Simulation summary

Formula & Space group & Case & Theory & Remark & Specific surface energy [J/m^2] \\
\hline
NiCu$_3$ & Cmmm & (010) surface plane, non-spin-polarized & RPBE & - & 1.23 \\
ThOs$_2$P$_2$ & C2/c & (100) surface plane & DFT-r2SCAN & - & 1.53 \\
GaAlN$_2$ & Pna2$_1$ & (110) surface plane & r2SCAN+rVV10 & - & 2.40 \\
CaNd$_2$Os$_3$Si$_9$ & I4mm & (118) surface plane & DFT-r2SCAN & - & 1.50 \\
Cu$_3$TaSeS$_3$ & R3m & (0001) surface plane & DFT-r2SCAN & may be polar & 0.71 \\
K$_8$Hg$_3$CdTe$_4$ & Pm-3m & (111) surface plane & r2SCAN+rVV10 & - & 0.29 \\
LaPrNi$_8$Ru$_2$ & Pmma & (102) surface plane & DFT-r2SCAN & - & 1.87 \\
Y$_7$Ga$_{16}$Sb & Cm & (111) surface plane, another termination & DFT-r2SCAN & - & 0.92 \\
BaPt$_5$ & P6/mmm & (11-21) surface plane & DFT-r2SCAN & - & 1.47 \\
Pb$_2$SF$_2$ & I4/mmm & (001) surface plane & r2SCAN+rVV10 & may be polar & 1.45 \\
CaSi$_4$O$_9$ & C2/m & (100) surface plane & DFT-r2SCAN & - & 0.51 \\
Sc$_8$C$_2$N$_3$ & C2/m & (221) surface plane & DFT-r2SCAN & - & 1.25 \\
ZnGa$_2$TeSe$_3$ & P1 & (100) surface plane & r2SCAN+rVV10 & - & 0.66 \\
Pd4Au3Bi & I4/mmm & (114) surface & r2SCAN+rVV10 & - & 1.43 \\
HgCd2F6 & P-3m1 & (10-10) surface & r2SCAN+rVV10 & - & 0.79 \\
wolframite-type ScTaO$_4$ & P2/c & (11-1) surface plane & DFT-r2SCAN & - & 1.15 \\